First-principles data

Cd3BeO4 (Pmn21) by r2SCAN with spin–orbit coupling (remark: The undoped crystal's own electrons and holes change the coefficient by 10 μV/K or more up to 10¹⁹ per cm³ at 900 K, and the second set's often at heavier doping and lower temperature too. Those values, of which some even have their sign reversed, hang on the gap, and on giving electrons and holes the same relaxation time. r2SCAN usually makes a gap too narrow. HSE06 gives these bands a gap of 1.84 eV) -> intrinsic carrier concentration ni at T = 600 K 1.1e+16 cm^-3, intrinsic carrier concentration ni at T = 900 K 4.3e+17 cm^-3
triclinic Nb2S9 (P-1) by r2SCAN with spin–orbit coupling (remark: The undoped crystal's own electrons and holes change the coefficient by 10 μV/K or more up to 10¹⁸ per cm³ at 900 K, and the second set's often at heavier doping and lower temperature too. Those values hang on the gap, and on giving electrons and holes the same relaxation time. r2SCAN usually makes a gap too narrow. HSE06 gives these bands a gap of 2.04 eV) -> intrinsic carrier concentration ni at T = 600 K 1.3e+15 cm^-3, intrinsic carrier concentration ni at T = 900 K 1.9e+17 cm^-3
tetragonal LaTe2 (P4/nmm) by r2SCAN with spin–orbit coupling (remark: The undoped crystal's own electrons and holes change the coefficient by 10 μV/K or more up to 10²⁰ per cm³ at 300 K, up to 10²¹ at 600 K and up to 10²¹ at 900 K, and the second set's often at heavier doping and lower temperature too. Those values hang on the overlap, and on giving electrons and holes the same relaxation time. r2SCAN can close a real gap) -> intrinsic carrier concentration ni at T = 300 K 2.6e+21 cm^-3, intrinsic carrier concentration ni at T = 600 K 2.6e+21 cm^-3, intrinsic carrier concentration ni at T = 900 K 2.6e+21 cm^-3
cubic PbPo (Fm-3m) by HSE06 with spin–orbit coupling -> intrinsic carrier concentration ni at T = 300 K 1.9e+19 cm^-3, intrinsic carrier concentration ni at T = 600 K 5.1e+19 cm^-3, intrinsic carrier concentration ni at T = 900 K 9.9e+19 cm^-3
tetragonal VN (I4_1md) by r2SCAN with spin–orbit coupling (remark: The undoped crystal's own electrons and holes change the coefficient by 10 μV/K or more up to 10¹⁹ per cm³ at 300 K, up to 10²⁰ at 600 K and up to 10²⁰ at 900 K, and the second set's often at heavier doping and lower temperature too. Those values hang on the gap, and on giving electrons and holes the same relaxation time. r2SCAN usually makes a gap too narrow. HSE06 gives these bands a gap of 0.34 eV) -> intrinsic carrier concentration ni at T = 300 K 4.8e+18 cm^-3, intrinsic carrier concentration ni at T = 600 K 3.8e+19 cm^-3, intrinsic carrier concentration ni at T = 900 K 1.2e+20 cm^-3
orthorhombic Bi2SeS2 (Immm) by HSE06 with spin–orbit coupling -> intrinsic carrier concentration ni at T = 300 K 2.4e+15 cm^-3, intrinsic carrier concentration ni at T = 600 K 5.1e+17 cm^-3, intrinsic carrier concentration ni at T = 900 K 4.8e+18 cm^-3
chalcopyrite ZnGeSb2 (I-42d) by r2SCAN with spin–orbit coupling (remark: The undoped crystal's own electrons and holes change the coefficient by 10 μV/K or more up to 10¹⁸ per cm³ at 300 K, up to 10¹⁹ at 600 K and up to 10²⁰ at 900 K, and the second set's often at heavier doping and lower temperature too. Those values, of which some even have their sign reversed, hang on the gap, and on giving electrons and holes the same relaxation time. r2SCAN usually makes a gap too narrow. HSE06 gives these bands a gap of 0.47 eV) -> intrinsic carrier concentration ni at T = 300 K 3.6e+17 cm^-3, intrinsic carrier concentration ni at T = 600 K 4.6e+18 cm^-3, intrinsic carrier concentration ni at T = 900 K 1.6e+19 cm^-3
MgBeSn2P4 (I-4) by HSE06 with spin–orbit coupling -> intrinsic carrier concentration ni at T = 900 K 8.9e+14 cm^-3
monoclinic ZrTi2Ni2Pd2As4 (Pm) by r2SCAN with spin–orbit coupling (remark: The undoped crystal's own electrons and holes change the coefficient by 10 μV/K or more up to 10²⁰ per cm³ at 300 K, up to 10²¹ at 600 K and up to 10²¹ at 900 K, and the second set's often at heavier doping and lower temperature too. Those values, of which some even have their sign reversed, hang on the overlap, and on giving electrons and holes the same relaxation time. r2SCAN can close a real gap. HSE06 gives these bands no gap) -> intrinsic carrier concentration ni at T = 300 K 2e+20 cm^-3, intrinsic carrier concentration ni at T = 600 K 4.3e+20 cm^-3, intrinsic carrier concentration ni at T = 900 K 7.5e+20 cm^-3
CaPbO3 (Pnma) by HSE06 with spin–orbit coupling -> intrinsic carrier concentration ni at T = 900 K 2.5e+15 cm^-3
2H-CaGe2 by r2SCAN with spin–orbit coupling (remark: The undoped crystal's own electrons and holes change the coefficient by 10 μV/K or more up to 10²⁰ per cm³ at 300 K, up to 10²⁰ at 600 K and up to 10²⁰ at 900 K, and the second set's often at heavier doping and lower temperature too. Those values, of which some even have their sign reversed, hang on the overlap, and on giving electrons and holes the same relaxation time. r2SCAN can close a real gap. HSE06 gives these bands no gap) -> intrinsic carrier concentration ni at T = 300 K 2.2e+20 cm^-3, intrinsic carrier concentration ni at T = 600 K 2.4e+20 cm^-3, intrinsic carrier concentration ni at T = 900 K 2.8e+20 cm^-3
Sn5TeS4 (C2/m) by HSE06 with spin–orbit coupling -> intrinsic carrier concentration ni at T = 300 K 2.2e+18 cm^-3, intrinsic carrier concentration ni at T = 600 K 8.8e+18 cm^-3, intrinsic carrier concentration ni at T = 900 K 2.1e+19 cm^-3
tetragonal HfZr2Pt4Sb4 (I-42m) by r2SCAN with spin–orbit coupling (remark: The undoped crystal's own electrons and holes change the coefficient by 10 μV/K or more up to 10¹⁸ per cm³ at 900 K, and the second set's often at heavier doping and lower temperature too. Those values hang on the gap, and on giving electrons and holes the same relaxation time. HSE06 gives these bands a gap of 1.15 eV) -> intrinsic carrier concentration ni at T = 600 K 6.1e+15 cm^-3, intrinsic carrier concentration ni at T = 900 K 3.2e+17 cm^-3
orthorhombic ordered In1.5Ga0.5F3 (Fmmm) by r2SCAN with spin–orbit coupling (remark: The undoped crystal's own electrons and holes change the coefficient by 10 μV/K or more up to 10¹⁸ per cm³ at 900 K, and the second set's often at heavier doping and lower temperature too. Those values hang on the gap, and on giving electrons and holes the same relaxation time. r2SCAN usually makes a gap too narrow. HSE06 gives these bands a gap of 1.83 eV) -> intrinsic carrier concentration ni at T = 900 K 5.6e+16 cm^-3
orthorhombic ordered Hg0.75Cd0.25Se (Pmn2_1) by r2SCAN with spin–orbit coupling (remark: The undoped crystal's own electrons and holes change the coefficient by 10 μV/K or more up to 10¹⁹ per cm³ at 300 K, up to 10²⁰ at 600 K and up to 10²⁰ at 900 K, and the second set's often at heavier doping and lower temperature too. Those values, of which some even have their sign reversed, hang on the gap, and on giving electrons and holes the same relaxation time. r2SCAN can close a real gap. HSE06 gives these bands a gap of 0.21 eV) -> intrinsic carrier concentration ni at T = 300 K 1.3e+18 cm^-3, intrinsic carrier concentration ni at T = 600 K 4.7e+18 cm^-3, intrinsic carrier concentration ni at T = 900 K 1.1e+19 cm^-3
orthorhombic Rb2LiAlBi2 (Ibam) by HSE06 with spin–orbit coupling -> intrinsic carrier concentration ni at T = 300 K 7e+13 cm^-3, intrinsic carrier concentration ni at T = 600 K 5.5e+16 cm^-3, intrinsic carrier concentration ni at T = 900 K 1.1e+18 cm^-3
tetragonal Cu4TiTe4 (I-42m) by HSE06 with spin–orbit coupling -> intrinsic carrier concentration ni at T = 900 K 2.9e+16 cm^-3
Zn2SnGeP4 (I-4) by r2SCAN with spin–orbit coupling -> intrinsic carrier concentration ni at T = 900 K 1.8e+16 cm^-3
rhombohedral Ba3V2Se8 (R-3m) by HSE06 with spin–orbit coupling -> intrinsic carrier concentration ni at T = 900 K 3.2e+16 cm^-3
tetragonal NdIrSi3 (I4mm) by r2SCAN with spin–orbit coupling (remark: The undoped crystal's own electrons and holes change the coefficient by 10 μV/K or more up to 10²¹ per cm³ at 300 K, up to 10²¹ at 600 K and up to 10²¹ at 900 K, and the second set's often at heavier doping and lower temperature too. Those values hang on the overlap, and on giving electrons and holes the same relaxation time. In the DFT code and without spin-orbit coupling, HSE06 gives these bands no gap) -> intrinsic carrier concentration ni at T = 300 K 3.3e+21 cm^-3, intrinsic carrier concentration ni at T = 600 K 3.3e+21 cm^-3, intrinsic carrier concentration ni at T = 900 K 3.4e+21 cm^-3
orthorhombic Ba2CdAs2 (Cmc2_1) by HSE06 with spin–orbit coupling -> intrinsic carrier concentration ni at T = 600 K 7.1e+14 cm^-3, intrinsic carrier concentration ni at T = 900 K 4.6e+16 cm^-3
trigonal Li3NdSb2 (P-3m1) by r2SCAN with spin–orbit coupling (remark: The undoped crystal's own electrons and holes change the coefficient by 10 μV/K or more up to 10¹⁹ per cm³ at 300 K, up to 10²⁰ at 600 K and up to 10²⁰ at 900 K, and the second set's often at heavier doping and lower temperature too. Those values, of which some even have their sign reversed, hang on the overlap, and on giving electrons and holes the same relaxation time. r2SCAN can close a real gap. In the DFT code and without spin-orbit coupling, HSE06 gives these bands a gap of 0.07 eV) -> intrinsic carrier concentration ni at T = 300 K 3.4e+19 cm^-3, intrinsic carrier concentration ni at T = 600 K 5.5e+19 cm^-3, intrinsic carrier concentration ni at T = 900 K 8.7e+19 cm^-3
triclinic Tl2GeS3 (P-1) by r2SCAN with spin–orbit coupling -> intrinsic carrier concentration ni at T = 900 K 4.8e+15 cm^-3
rhombohedral CdIn4As4Se (R3m) by HSE06 with spin–orbit coupling -> intrinsic carrier concentration ni at T = 300 K 1.3e+15 cm^-3, intrinsic carrier concentration ni at T = 600 K 1.3e+17 cm^-3, intrinsic carrier concentration ni at T = 900 K 8.5e+17 cm^-3
Ba6TeSe2S3 (C2/m) by r2SCAN with spin–orbit coupling -> intrinsic carrier concentration ni at T = 900 K 5.4e+14 cm^-3
half-Heusler ErPtSb by DFT-HSE06 -> intrinsic carrier concentration ni at T = 600 K 2.9e+16 cm^-3, intrinsic carrier concentration ni at T = 900 K 7.8e+17 cm^-3
orthorhombic Li4Sr3Sb4 (Immm) by HSE06 with spin–orbit coupling -> intrinsic carrier concentration ni at T = 300 K 5.4e+19 cm^-3, intrinsic carrier concentration ni at T = 600 K 8.5e+19 cm^-3, intrinsic carrier concentration ni at T = 900 K 1.3e+20 cm^-3
LaBiS3 (P21/m) by r2SCAN with spin–orbit coupling (remark: The undoped crystal's own electrons and holes change the coefficient by 10 μV/K or more up to 10¹⁸ per cm³ at 900 K, and the second set's often at heavier doping and lower temperature too. Those values hang on the gap, and on giving electrons and holes the same relaxation time. r2SCAN usually makes a gap too narrow. HSE06 gives these bands a gap of 1.32 eV) -> intrinsic carrier concentration ni at T = 600 K 5.7e+15 cm^-3, intrinsic carrier concentration ni at T = 900 K 3e+17 cm^-3
monoclinic Cu2GeSe3 (Cc) by r2SCAN with spin–orbit coupling (remark: The undoped crystal's own electrons and holes change the coefficient by 10 μV/K or more up to 10¹⁹ per cm³ at 300 K, up to 10²⁰ at 600 K and up to 10²⁰ at 900 K, and the second set's often at heavier doping and lower temperature too. Those values, of which some even have their sign reversed, hang on the gap, and on giving electrons and holes the same relaxation time. r2SCAN usually makes a gap too narrow. HSE06 gives these bands a gap of 0.42 eV) -> intrinsic carrier concentration ni at T = 300 K 2.2e+18 cm^-3, intrinsic carrier concentration ni at T = 600 K 1.8e+19 cm^-3, intrinsic carrier concentration ni at T = 900 K 6.3e+19 cm^-3
orthorhombic Cu2SnSe2S (Cmc2_1) by r2SCAN with spin–orbit coupling (remark: The undoped crystal's own electrons and holes change the coefficient by 10 μV/K or more up to 10¹⁹ per cm³ at 300 K, up to 10²⁰ at 600 K and up to 10²⁰ at 900 K, and the second set's often at heavier doping and lower temperature too. Those values, of which some even have their sign reversed, hang on the gap, and on giving electrons and holes the same relaxation time. r2SCAN usually makes a gap too narrow. HSE06 gives these bands a gap of 0.43 eV) -> intrinsic carrier concentration ni at T = 300 K 2.7e+18 cm^-3, intrinsic carrier concentration ni at T = 600 K 1.4e+19 cm^-3, intrinsic carrier concentration ni at T = 900 K 5.2e+19 cm^-3
orthorhombic RuGa2 (Fddd) by HSE06 with spin–orbit coupling -> intrinsic carrier concentration ni at T = 600 K 2.2e+17 cm^-3, intrinsic carrier concentration ni at T = 900 K 2.7e+18 cm^-3
rhombohedral Bi2Ge3Te6 (R3m) by r2SCAN with spin–orbit coupling (remark: The undoped crystal's own electrons and holes change the coefficient by 10 μV/K or more up to 10²⁰ per cm³ at 300 K, up to 10²⁰ at 600 K and up to 10²⁰ at 900 K, and the second set's often at heavier doping and lower temperature too. Those values, of which some even have their sign reversed, hang on the overlap, and on giving electrons and holes the same relaxation time. r2SCAN can close a real gap. HSE06 gives these bands no gap) -> intrinsic carrier concentration ni at T = 300 K 3.9e+19 cm^-3, intrinsic carrier concentration ni at T = 600 K 1.1e+20 cm^-3, intrinsic carrier concentration ni at T = 900 K 2.1e+20 cm^-3